Computed values

Formula, Case, Method, Remark, Energy per unit area for upward polarization relative to downward [J m-2]
wurtzite-type Al₀.₆₇Sc₀.₃₃N(0001) capacitor with Ti-terminated TiN(111) electrodes at zero bias, "8 cation planes thick, ordered alloy with zigzag chains of the rarer cation, rock-salt TiN strained to fit the film, single domain, with 1/3 F added for each outermost cation at its top interface", LDA on r2SCAN+rVV10 geometries, not checked against measurements; the electrode is strained by up to 5.6%; an interface reacted, -0.46